1. Mg4CeNdSi4 (No. 139): SOGGA magnetization M 0.39 Bohr magnetons per atom
2. CoNiCu (P4mm): MACE-MPA-0 (machine-learned potential) elastic stiffness c44 120.0 GPa, Hill-averaged Poisson ratio 0.305, polycrystalline longitudinal sound velocity 5.734 km/s, transverse acoustic velocity v_T in polycrystalline form 3.039 km/s, Debye characteristic temperature from elastic data 450.7 K
3. Ni3Zn4 (No. 176), neutral missing nickel atom, 28-atom supercell: PBEsol density of electronic states g(E) within roughly 0.4 eV on either side of the Fermi level 0.550 states/eV per atom
4. tetragonal Cu2CdGeSe4, boron-on-germanium substitution, substituted fraction x = 1/8: r2SCAN+SOC (remark: doubtful: it includes the strain energy of another functional's geometry) ΔE_sub 0.79 eV